Ge$_2$MnZr$_6$ in P$\bar{6}$2m, No. 189 by r2SCAN meta-GGA -> site moments (Mn) 2.76 μB
HfNi$_7$ in Fm$\bar{3}$m, No. 225 by r2SCAN meta-GGA -> site moments (Hf) -0.06 μB
F$_6$KPuRb$_2$ in C2/m, No. 12 by r2SCAN+U -> site moments (Pu) 4.37 μB
O$_{14}$P$_4$RaV$_2$ in P$\bar{1}$, No. 2 by r2SCAN+U -> site moments (V) 1.54 μB
K3Ce(PO4)2 in P21/m by r2SCAN+U -> site moments (Ce) 0.95 μB
LaSc$_2$Zn$_6$ in P6/mmm, No. 191 by r2SCAN meta-GGA -> site moments (La) 0.06 μB, site moments (Sc) 0.17 μB
τ-phase B$_6$Co$_{21}$U$_2$ by r2SCAN meta-GGA -> site moments (U) -0.95 μB, site moments (B) -0.07 μB
CaLaMgZn in P4mm, No. 99 by r2SCAN meta-GGA -> site moments (La) 0.12 μB
C$_{16}$H$_{20}$Gd$_2$O$_{20}$S$_2$ in P$\bar{1}$, No. 2 by r2SCAN+rVV10 -> site moments (Gd) 6.89 μB
I$_6$KTl$_2$U in R3, No. 146 by r2SCAN+U -> site moments (U) 2.87 μB
TiFe4Ni15 in P4/mmm by r2SCAN meta-GGA -> site moments (Ti) -0.12 μB
Ce$_2$La$_3$N$_6$Pu in C2/m, No. 12 by r2SCAN meta-GGA -> site moments (Ce) 0.46 μB, site moments (Pu) 4.12 μB